At the HSE06 on r²SCAN geometries level, InSb (F-43m) with Y replacing 3.12% of the In atoms (4.5×10²⁰ cm⁻³) (neutral dopants in a periodic supercell, lattice constants fixed at the undoped r2SCAN+rVV10 values, without SOC) (remark: not checked against measurements) shows a conduction-band velocity normalised to the undoped value, after correction for supercell folding, at the energy to which one electron per dopant would fill the band of 0.97, an unfolded CB spectral weight at EF assuming 1 e⁻ per dopant of 93 %, a fraction of conduction-band weight on yttrium at the level one electron per dopant would fill to of 1.3 % and a percentage contribution of the replaced atom to the undoped conduction band, at the level it would fill to if each dopant gave one electron of 1.7 %.
At the HSE06 on r²SCAN geometries level, InAlP2 in the P-4m2 structure with 12.5% Zn occupancy of the Al sublattice (1.4×10²¹ cm⁻³) (chemically ordered alloy, periodic neutral impurities, r2SCAN lattice of the undoped host, spin-orbit coupling neglected) (remark: not checked against measurements) shows a band velocity renormalization v/v_undoped at the Fermi surface (corrected for Brillouin-zone folding) of 1.04, a band-unfolding weight on the Fermi surface of 78 %, a site-projected band weight on Zn (Fermi surface) of 3.7 % and a Fermi-surface band character from the original atom on the dopant site, before substitution of 0.7 %.
According to LAK on r²SCAN geometries, antimony-doped GeO2 in the rutile (P42/mnm) structure (Sb on 6.25% of Ge sites, 2.2×10²¹ Sb atoms per cm³) (regularly spaced neutral dopants, constrained to the pristine r2SCAN cell, no SO coupling) (remark: not checked against measurements) has a band velocity renormalization v/v_undoped at the Fermi surface (corrected for Brillouin-zone folding) of 0.99, a band-unfolding weight on the Fermi surface of 89 %, a site-projected band weight on Sb (Fermi surface) of 14 % and a Fermi-surface band character from the original atom on the dopant site, before substitution of 3.4 %.
According to HSE06 on r²SCAN+rVV10 geometries, 2H-WSe2 (P63/mmc) with Mo on 4.17% of the W sites (6.7×10²⁰ cm⁻³) (bulk layered crystal, periodic array of neutral dopants, at the undoped r2SCAN+rVV10 lattice, no spin-orbit coupling) (remark: not checked against measurements) has a conduction-band velocity normalised to the undoped value, after correction for supercell folding, at the energy to which one electron per dopant would fill the band of 0.98, an unfolded CB spectral weight at EF assuming 1 e⁻ per dopant of 98 %, a fraction of conduction-band weight on molybdenum at the level one electron per dopant would fill to of 7.3 % and a percentage contribution of the replaced atom to the undoped conduction band, at the level it would fill to if each dopant gave one electron of 3.2 %.
At the HSE06 on r²SCAN geometries level, GaN (P63mc) at a doping level of 1.2×10²¹ cm⁻³ (2.78% substitution of Ga by Ca) (regularly spaced neutral dopants, constrained to the pristine r2SCAN cell, no SO coupling) (remark: not checked against measurements) shows a normalized valence-band group velocity (to the undoped band), corrected for dopant-superlattice folding, at the one-hole-per-dopant level of 0.96, a Bloch spectral weight retained by the unfolded valence band at the level corresponding to one hole per dopant of 82 %, a fraction of valence-band states on Ca at the Fermi energy set by one hole per dopant of 0.3 % and a valence-band character on the replaced host atom in the undoped crystal at the one-hole-per-dopant Fermi level of 0.6 %.
At the DFT (r2SCAN) level, Cd-doped GaAlAs2 (P-4m2, 3.12% of Al sites substituted, 3.4×10²⁰ cm⁻³) (chemically ordered alloy, periodic neutral impurities, r2SCAN lattice of the undoped host, spin-orbit coupling neglected) (remark: not checked against measurements) shows a band velocity renormalization v/v_undoped at the Fermi surface (corrected for Brillouin-zone folding) of 0.89, a band-unfolding weight on the Fermi surface of 75 %, a site-projected band weight on Cd (Fermi surface) of 4.3 % and a Fermi-surface band character from the original atom on the dopant site, before substitution of 0.2 %.
According to LAK on r²SCAN geometries, CdTe (F-43m) with Cl replacing 6.25% of the Te atoms (9.0×10²⁰ cm⁻³) (neutral dopants in a periodic supercell, lattice constants fixed at the undoped r2SCAN+rVV10 values, without SOC) (remark: not checked against measurements; the mass is rough, as the band is strongly mixed) has a band velocity renormalization v/v_undoped at the Fermi surface (corrected for Brillouin-zone folding) of 0.96.
According to DFT (r2SCAN), InGaZnO4 (R3m) with [Y_Zn] = 7.7×10²⁰ cm⁻³ (6.25% of all Zn sites) (crystalline, separate Ga and Zn layers, periodic dopants (q = 0), undoped r2SCAN cell, w/o SOC) (remark: not checked against measurements) has a band velocity renormalization v/v_undoped at the Fermi surface (corrected for Brillouin-zone folding) of 0.99, a band-unfolding weight on the Fermi surface of 98 %, a site-projected band weight on Y (Fermi surface) of 0.6 % and a Fermi-surface band character from the original atom on the dopant site, before substitution of 0.5 %.
At the DFT (r2SCAN) level, ZnTe (F-43m) with Sb replacing 1.56% of the Te atoms (2.8×10²⁰ cm⁻³) (neutral dopants in a periodic supercell, lattice constants fixed at the undoped r2SCAN+rVV10 values, without SOC) (remark: not checked against measurements; the mass is rough, as the band is strongly mixed) shows a band velocity renormalization v/v_undoped at the Fermi surface (corrected for Brillouin-zone folding) of 0.87.
At the TASK on r²SCAN geometries level, GaN (P63mc) with Hf on 2.78% of the Ga sites (1.2×10²¹ cm⁻³) (periodic array of neutral dopants, at the undoped r2SCAN lattice, no spin-orbit coupling) (remark: not checked against measurements) shows a band velocity renormalization v/v_undoped at the Fermi surface (corrected for Brillouin-zone folding) of 0.99, a band-unfolding weight on the Fermi surface of 97 %, a site-projected band weight on Hf (Fermi surface) of 1.3 % and a Fermi-surface band character from the original atom on the dopant site, before substitution of 1.0 %.
At the TASK on r²SCAN geometries level, InN (P63mc) with Sn on 6.25% of the In sites (2.0×10²¹ cm⁻³) (periodic array of neutral dopants, at the undoped r2SCAN lattice, no spin-orbit coupling) (remark: not checked against measurements) shows a band velocity renormalization v/v_undoped at the Fermi surface (corrected for Brillouin-zone folding) of 1, a band-unfolding weight on the Fermi surface of 95 %, a site-projected band weight on Sn (Fermi surface) of 4.6 % and a Fermi-surface band character from the original atom on the dopant site, before substitution of 2.4 %.
According to DFT (r2SCAN), InN (P63mc) at a doping level of 2.0×10²¹ cm⁻³ (6.25% substitution of In by Si) (regularly spaced neutral dopants, constrained to the pristine r2SCAN cell, no SO coupling) (remark: not checked against measurements) has a band velocity renormalization v/v_undoped at the Fermi surface (corrected for Brillouin-zone folding) of 0.92, a band-unfolding weight on the Fermi surface of 82 %, a site-projected band weight on Si (Fermi surface) of 2.5 % and a Fermi-surface band character from the original atom on the dopant site, before substitution of 2.5 %.